hydroxylated monoclinic HfO₂(1̄11) surface (2.3 terminal OH/nm², 2.3 bridging OH/nm²), S atom (bonded to H and C, and to Hf of the surface; donating an H bond to O) of intact adsorbed MeSH, coverage 0.76 per nm²; PBEsol ΔSCF on r2SCAN+rVV10 geometries (remark: not checked against measurements); core-level S 2p3/2 binding-energy shift (relative to S bonded to H and C in gaseous MeSH): -1.12 eV
α-cristobalite SiO2(101) with 4.9 single silanols per nm², S atom (in C12H15HfS; bonded to H and Hf; accepting 2 H bonds from O) of the adsorbed product of the step O-Hf(MeCp)2(OMe)* + H2S → O-Hf(MeCp)2(SH)* + MeOH (earlier: Hf(MeCp)2Me(OMe) binds at O-H and loses Me as CH4), coverage 0.61 per nm²; HSE06 ΔSCF on r2SCAN+rVV10 geometries (remark: not checked against measurements; the product may have lower forms); XPS chemical shift of S 2p3/2 vs. S bonded to 2 H in H₂S(g): -2.32 eV
O(2×2)/Ru(0001) surface with hcp-site O at 1/4 ML coverage, S atom (bonded to 2 C, and to Ru of the surface) of intact adsorbed thiophene, coverage 0.99 per nm²; PBEsol ΔSCF on r2SCAN+rVV10 geometries (remark: not checked against measurements; partly dissociated, with a bond stretched by over 18%; a bond of the surface opens); core-level S 2p3/2 binding-energy shift (relative to S bonded to 2 C in gaseous thiophene, after adding the adsorbate-free surface's work function): -2.08 eV